When scission of surface-bound NH₂NH into surface-bound NH₂ and NH on Mo(111) is calculated with r2SCAN+rVV10//rev-vdW-DF2 (remark: not checked against measurements), the ΔrE for separately adsorbed species is -2.10 eV.
When the reaction HfCp(NMe2)3 → C11H22HfN3* + H* (by C-H scission; HfCp(NMe2)3 = (cyclopentadienyl)tris(dimethylamido)hafnium) at a full inhibitor layer of hexafluoroacetylacetone (enol) (bound by Hhfac → C5HO2F6* + ½ H2; 2.5 per nm²), less one molecule per cell, on pristine Ru(0001) (1.57 nm² cell) is calculated with optB88-vdW//r2SCAN+rVV10 (remark: not checked against measurements; a product has no bond to the surface, and might desorb), the energy change of reaction from isolated reactants to adsorbed products is -2.10 eV.